Simulation summary

Calculations on CaY5Ag3 (space group Amm2) with GGA-PBEsol yield an energy of mixing from Ca2Ag and Y2Ag in the P-62m structure of 31.89 meV/atom. Calculations on Hg substituting for In in InGaZnO4 (space group R3m) (1 in 4) with DD-r²SCANH yield a calculated widest gap near the Fermi level of 1.800 eV, a calculated gap between filled and empty levels of 0.000 eV, a net spin moment of the cell of 1 μB and a largest spin moment on one atom of 0.173 μB. In the lab, undoped InGaZnO4 (R-3m) shows a band gap of 3.5 eV (single crystal). With HSEsol, we obtain for the (110) surface of La4AgIn (space group P4/mmm) (5.5 Å film) (remark: doubtful: it includes the strain energy of another functional's geometry) a surface energy of 0.74 J/m2. With GGA-PBEsol, we obtain for In$_{3}$B$_{3}$P$_{5}$As (space group No. 156) a density of states within about 0.4 eV of the Fermi level of 0.154 states/eV per atom.